Calculations on an Y-on-Hf substitution in ordered Hf0.5Zr0.5O2 [#7] (polar orthorhombic phase, Hf and Zr in alternate (001) planes, charge 0, spin 1/2, about C1 symmetry, nucleus: Hf with 7 O at 2.09 to 2.21 Å, 2.13 Å from the atom with the most spin) with HSE06 hybrid DFT (remark: a lower, rearranged state exists; the defect's images may have set the spin's place; the isotropic part lacks core polarization) yield a smallest-magnitude principal value of the ¹⁷⁷Hf hyperfine tensor of -16.5 MHz, a hafnium-177 hyperfine interaction tensor eigenvalue with the middle absolute value of -16.9 MHz and a hafnium-177 hyperfine interaction tensor eigenvalue farthest from zero of -18.4 MHz. Calculations on a Sr-on-Hf substitution in m-HfO2 (charge -1, spin 1/2, about C1 symmetry, nucleus: Hf with 7 O at 2.02 to 2.43 Å, 2.02 Å from the atom with the most spin) with HSE06 hybrid DFT (remark: this charge is never the stable one; the isotropic part lacks core polarization) yield a smallest-magnitude principal value of the ¹⁷⁷Hf hyperfine tensor of -23.1 MHz, a hafnium-177 hyperfine interaction tensor eigenvalue with the middle absolute value of -24.0 MHz and a hafnium-177 hyperfine interaction tensor eigenvalue farthest from zero of -26.2 MHz. With HSE06 hybrid DFT, we obtain for a pair made of a Si-on-Hf antisite defect and a Hf-site vacancy in hafnon (HfSiO4) (charge -1, spin 1/2, about C1 symmetry, nucleus: Hf with 8 O at 1.98 to 2.36 Å, 2.36 Å from the atom with the most spin) (remark: the isotropic part lacks core polarization) a smallest-magnitude principal value of the ¹⁷⁷Hf hyperfine tensor of -11.2 MHz, a hafnium-177 hyperfine interaction tensor eigenvalue with the middle absolute value of -11.6 MHz and a hafnium-177 hyperfine interaction tensor eigenvalue farthest from zero of -12.8 MHz.